First-principles data

Calculations on I_Te in cubic NpTe in Fm3̄m, cubic (1 in 16) with LDA (remark: doubtful: it includes the strain energy of another functional's geometry) yield a substitution energy of 0.42 eV.

With r²SCAN, we obtain for neutral Zn_Cd in tetragonal CdZn₂Se₃ in I4̄m2, tetragonal (30-atom cell, from the pure elements) a formation enthalpy of -0.16 eV.

With vdW-DF-cx, we obtain for neutral V_Te (site 3 of 7) in trigonal Bi₂Sb₄S₂Te₇ in P3m1, trigonal (45-atom cell, from the pure elements) (remark: doubtful: it includes the strain energy of another functional's geometry) a formation enthalpy of 1.71 eV.

Calculations on orthorhombic ordered ZnS₀.₅Se₀.₅ in Pmc2₁, orthorhombic with WC yield an atomic volume of 20.7 Å³/atom.

With PBEsol, we obtain for trigonal MnPdP in P31m, trigonal a N(E) within ~0.4 eV of E_F of 0.627 states/eV per atom, a spin polarisation of the electronic states near the Fermi level of -48.71 % and a largest atomic spin magnetic moment of 1.990 μB.

With r²SCAN, we obtain for a Rb substitutional on K in KHgC2N2I in Cmcm, #63 (sublattice concentration 1/6) a lattice parameter a of 4.473 angstrom, a b-axis length of 16.28 angstrom, a unit-cell parameter c of 9.670 angstrom, an average nearest-neighbor distance at the 4-coordinate dopant site of 3.080 angstrom and a ΔV/V (per-atom volumes) of 0.848 %.

Calculations on an ultrathin sheet of trigonal GaAlSeS in P3̄m1, trigonal (1 layer) with LDA (remark: doubtful) yield an ionization potential of 5.81 eV.

With HISS, we obtain for the (0001) surface of Nb3W in R-3m (5.6 Å film) an electron work function of 3.52 eV.

With r²SCAN, we obtain for the (100) surface of LaRu2GeP in I4mm (6.2 Å film) a nearest-neighbor distance averaged over all atoms of 2.473 angstrom, a slab thickness d between the centres of the outermost atoms of 4.354 angstrom and a minimum interatomic distance of 2.240 angstrom.

With PET-OMat-S (machine-learned potential), we obtain for Ti_Al (site 3 of 7) in trigonal ordered Ga₀.₁₂₅Al₀.₈₇₅Sb in P3m1, trigonal (1 in 21) a substitution energy of 1.02 eV.

Calculations on the tetragonal BaMn₂Ge₂ (100) surface in I4/mmm, tetragonal (6.0 Å film) with SOGGA yield a N(E) within ~0.2 eV of E_F of 0.591 states/eV per atom, a spin polarisation of the electronic states near the Fermi level of 36.82 % and a largest atomic spin magnetic moment of 2.620 μB.

With r²SCAN, we obtain for neutral Y_Ga in tetragonal SrYGa in P4/nmm, tetragonal (24-atom cell) a N(E) within ~0.4 eV of E_F of 0.679 states/eV per atom.

With r²SCAN, we obtain for an ultrathin sheet of monoclinic NbCrS₅ in P2₁/m, monoclinic (2 layers) a N(E) within ~0.2 eV of E_F of 0.277 states/eV per atom, a spin polarisation of the electronic states near the Fermi level of 57.38 % and a largest atomic spin magnetic moment of 2.682 μB.

With BLYP, we obtain for the rhombohedral SrMgPd₂ (112̄0) surface in R3̄m, rhombohedral (9.0 Å film) (remark: doubtful) a N(E) within ~0.2 eV of E_F of 0.402 states/eV per atom.

With r²SCAN, we obtain for trigonal ScHf₂N₃ in P3̄m1, trigonal a N(E) within ~0.2 eV of E_F of 0.243 states/eV per atom.

With HSEsol, we obtain for the (100) surface of Hf2Ti4In3 in C2/m (20.7 Å film) a calculated electronic band gap of 0.00 eV.

Calculations on WMoIrAg in Pmma with PET-OMat-S (machine-learned potential) yield a frequency of the lowest Γ-point optical mode (negative values denote imaginary frequencies) of 70.57 cm⁻¹.

Calculations on the L12 Ni₃Fe (311) surface (5.3 Å film) with optPBE-vdW yield an electron work function of 4.75 eV.

With BLYP+D3(BJ), we obtain for Te substituting for Se (site 1 of 3) in a sheet of GaSe (1 in 18) (remark: doubtful) an ionization potential of 5.22 eV.

With PBEsol, we obtain for tetragonal ScTiP in P4/nmm, tetragonal an atomic volume of 16.1 Å³/atom.

With r2SCAN+SOC, we obtain for a slab cut parallel to the (100) plane of La₂ScGe₂ (about 8 Å thick (on the ordered crystal's own axes), with Ce for the outermost La) a magnetic moment per atom of 0.40 μ_B/atom.

Calculations on neutral V_Zn in tetragonal CdZnSn₂As₄ in I4̄, tetragonal (40-atom cell) with r2SCAN+D3(BJ) yield a calculated largest energy gap near the Fermi level of 0.274 eV and a calculated gap between the highest occupied and lowest unoccupied levels of 0.000 eV.

With r2SCAN+rVV10, we obtain for Sc_Ca in orthorhombic Ca₂Pd₂Si in Fdd2, orthorhombic (1 in 12) (remark: doubtful: it includes the strain energy of another functional's geometry) a substitution energy of 0.39 eV.

Calculations on Ca6As3O2 in I4/mmm with r²SCAN yield a N(E) within ~0.4 eV of E_F of 0.519 states/eV per atom.